Computed values

FeCsI3 (C2/m, No. 12)
functional: optB86b-vdW+U
maximum site-projected spin moment: 3.572 Bohr magnetons

cadmium(II) oxide (110) (I4/mcm, No. 140), slab thickness = 10.8 Å
functional: GGA-PBEsol
E_vac − E_VBM: 4.87 eV

ScY12La3 (P4/mmm, No. 123), neutral Sc-on-La antisite defect (Sc_La) (site 2 of 2), cell size N_atoms = 32
functional: r2SCAN+SOC
electronic density of states near the Fermi level (within about 0.4 eV): 1.623 states/eV per atom

Ga3BN3P (P3m1), (11-20) surface, 6.4 Å film
functional: HSE
mean NN distance: 1.782 angstrom
slab thickness between the outermost nuclei: 5.220 angstrom
shortest interatomic distance d_min: 1.400 angstrom

SnBa2Te3 (P-3m1, No. 164), neutral Li interstitial (Li_i), cell size N_atoms = 24
functional: HSE
theoretical maximum gap around the Fermi energy: 1.789 eV
theoretical energy gap between occupied and unoccupied states: 0.000 eV

CoIrTi4 (P4/mmm, No. 123)
functional: HISS
electronic density of states near the Fermi level (within about 0.2 eV): 0.423 states/eV per atom
spin polarization near EF: 7.40 %
maximum site-projected spin moment: 1.664 Bohr magnetons

Ti4GeSb7 (Pm, No. 6)
functional: MS-PBEl
electronic density of states near the Fermi level (within about 0.4 eV): 0.394 states/eV per atom

Mg4ScZn5 (P4/mmm)
functional: HSE
remark: doubtful: it includes the strain energy of another functional's geometry
E_form: -0.13 eV atom⁻¹

ScZrSnC (P-6m2), (11-20) surface, 5.0 Å film
functional: LDA
vacuum work function: 3.57 eV

alpha-uranyl oxide (P-3m1, No. 164), neutral vacancy on the U sublattice (V_U), cell size N_atoms = 36
functional: PBEsol+SOC
total magnetization of the cell: 5.924 Bohr magnetons
maximum site-projected spin moment: 0.523 Bohr magnetons
highest atom-resolved orbital moment mL in absolute value: 0.048 Bohr magnetons

CsSiP2O7F (P21, No. 4), Sb-on-P substitution (Sb_P) (site 2 of 2), 1-in-8 replacement
functional: HSE
energy of substitution: 5.32 eV

FeBaSi3 (100) (I4mm, No. 107), slab thickness = 10.6 Å
functional: r²SCAN
remark: doubtful: it includes the strain energy of another functional's geometry
surface energy γ: 0.46 J m⁻²